First-principles data

We ran TPSS on Ag₃FO₄S [No. 215] and found that its formation energy is -0.78 eV/atom.

When ordered InSe₂.₅S₀.₅ [No. 1] is calculated with rVV10, the formation energy is -0.27 eV/atom.

When ordered Mo₀.₅W₁.₅Ta [No. 10] is calculated with AM05 (remark: doubtful: it includes the strain energy of another functional's geometry), the formation energy is -0.07 eV/atom.

We ran HSE06 on Ca2AlBiO6 [I4/m] and found that its formation energy is -2.30 eV/atom.

When Co2B [I4/mcm] is calculated with SCAN (remark: doubtful: it includes the strain energy of another functional's geometry), the formation energy is -0.22 eV/atom.

We ran r2SCAN+rVV10 on Ag₂CuGeS₄ [No. 82] (remark: doubtful: it includes the strain energy of another functional's geometry) and found that its formation energy is -0.35 eV/atom.

We ran MACE-MPA-0 (machine-learned potential) on double perovskite Ba₂INaO₆ and found that its formation energy is -1.97 eV/atom.

We ran PBEsol on Mn2NiAl3 [P4/mmm] and found that its formation energy is -0.38 eV/atom.

We ran optB86b-vdW on AlB3Sb2As2 [Cm] (remark: doubtful: it includes the strain energy of another functional's geometry) and found that its formation energy is 0.28 eV/atom.

We ran PET-OMat-S (machine-learned potential) on NbRu₃Si₂ [No. 123] and found that its formation energy is -0.51 eV/atom.

When NiCu2Al [F-43m] is calculated with SevenNet-0 (machine-learned potential), the formation energy is -0.29 eV/atom.

We ran vdW-DF2 on CO₂-I and found that its formation energy is -1.54 eV/atom.